Simulation summary

Within r2SCAN+rVV10, the removal of one surface atom as SiF3(g) on Si0.5Ge0.5(100)-(2×1) with one H per dimer atom, after substituting F for 4.9 H per nm² (1.23 nm² surface cell) (remark: not checked against measurements; a rebuilt layer, which a real surface needn't reach; an upper bound; one random arrangement of the alloy) is found to have a ΔE_removal at the most favorable site found, with any ligands drawn from the surface of 3.02 eV.
The removal of one surface atom as SiHCl2(g) on Si(100)-(2×1), with one H on each dimer atom, after adsorbing 2.5 HCl per nm² (1.18 nm² cell) was studied in RPBE//r2SCAN+rVV10 (remark: not checked against measurements; a rebuilt layer, which a real surface needn't reach; an upper bound), where its ΔE_removal at the most favorable site found, with any ligands drawn from the surface equals 2.45 eV.
Within r2SCAN+rVV10, the removal of one surface atom as Pt(g) on initially bare Pt(111), after adsorbing 1.2 Cl per nm² (0.80 nm² cell) (remark: not checked against measurements; an upper bound; r2SCAN+rVV10's magnetism here may be an artefact) is found to have a ΔE_removal at the most favorable site found, with any ligands drawn from the surface of 6.89 eV.
The removal of one surface atom as HfBr4(g) on (-111) surface of monoclinic HfO2, bare at first, after ligand exchange of 5.3 O per nm² at a ratio of 2 Br per O (1.31 nm² surface cell) was studied in RPBE//r2SCAN+rVV10 (remark: not checked against measurements; a rebuilt layer, which a real surface needn't reach; an upper bound), where its ΔE_removal at the most favorable site found, with any ligands drawn from the surface equals -0.17 eV.
Within rev-vdW-DF2//r2SCAN+rVV10, the removal of one surface atom as MoO2F2(g) on F/O/Mo(110) (21.5 F nm⁻² adsorbed after ½ ML O in threefold hollows with 2×1 order) (1.12 nm² surface cell) (remark: not checked against measurements; a rebuilt layer, which a real surface needn't reach; an upper bound) is found to have a ΔE_removal at the most favorable site found, with any ligands drawn from the surface of 4.70 eV.
Within r2SCAN+rVV10, the removal of one surface atom as GeBr(g) on Br-adsorbed Ge(100) (θ = 4.7 Br/nm², clean starting surface: p(2×2), buckled dimers) (1.28 nm² surface cell) (remark: not checked against measurements; an upper bound) is found to have a ΔE_removal at the most favorable site found, with any ligands drawn from the surface of 4.31 eV.
The removal of one surface atom as Cu(g) on O adsorbed on clean Cu(100), coverage 3.9 nm⁻² (1.01 nm² surface cell) was studied in r2SCAN+rVV10 (remark: not checked against measurements; an upper bound), where its ΔE_removal at the most favorable site found, with any ligands drawn from the surface equals 4.82 eV.
Within rev-vdW-DF2//r2SCAN+rVV10, the removal of one surface atom as Rh(g) on H adsorbed on clean Rh(111), coverage 16.1 nm⁻² (0.75 nm² surface cell) (remark: not checked against measurements; an upper bound; r2SCAN+rVV10's magnetism here may be an artefact) is found to have a ΔE_removal at the most favorable site found, with any ligands drawn from the surface of 7.21 eV.
Within r2SCAN+rVV10, the removal of one surface atom as AlCl3(g) on Cl adsorbed on clean Al(100), coverage 9.4 nm⁻² (1.27 nm² surface cell) (remark: not checked against measurements; a rebuilt layer, which a real surface needn't reach; an upper bound) is found to have a ΔE_removal at the most favorable site found, with any ligands drawn from the surface of 1.19 eV.
The removal of one surface atom as SiO(g) on 4H-SiC(0001), with one H on each top Si atom, after adsorbing 2.0 O per nm² (0.98 nm² surface cell) was studied in rev-vdW-DF2//r2SCAN+rVV10 (remark: not checked against measurements; a rebuilt layer, which a real surface needn't reach; an upper bound; on the hexagonally stacked one of this polytype's two terraces), where its ΔE_removal at the most favorable site found, with any ligands drawn from the surface equals 6.58 eV.
The removal of one surface atom as SiBr4(g) on initially clean NiSi(010) (Pnma setting, b the shortest axis) after adsorption of 10.6 Br/nm² (1.13 nm² surface cell) was studied in rev-vdW-DF2//r2SCAN+rVV10 (remark: not checked against measurements; a rebuilt layer, which a real surface needn't reach; an upper bound; the starting surface has a lower form), where its ΔE_removal at the most favorable site found, with any ligands drawn from the surface equals 0.68 eV.
Within r2SCAN+rVV10, the removal of one surface atom as NH3(g) on HF-adsorbed β-Si3N4(0001) (1.3 HF per nm², starting termination 6.0 F and 6.0 NH per nm²) (1.50 nm² surface cell) (remark: not checked against measurements; a rebuilt layer, which a real surface needn't reach; an upper bound) is found to have a ΔE_removal at the most favorable site found, with any ligands drawn from the surface of 1.06 eV.